{"formula": "a-SiO2 with a surface OH coverage of 4.1 per nm²", "case": "reaction O-[C4H12NSi]* + AlMe3 → O-AlMe2* + [C4H12NSi]Me (AlMe3 = trimethylaluminium) at a full inhibitor layer of bis(dimethylamino)dimethylsilane (bound by SiMe2(NMe2)2 + H* → SiC4H12N* + C2H7N; 2.1 per nm²), less one molecule per cell,, 1.45 nm² slab cell, gas phase at 10 Pa", "xc": "transition-state theory on rev-vdW-DF2//r2SCAN+rVV10", "remark": "not checked against measurements; one patch of a glass that a learned potential made; the reference layer relaxed to a lower form; the slab has a lower form; with estimated vibrations", "log10 of the rate constant from the adsorbed state in s⁻¹ at 250 °C": -6.8}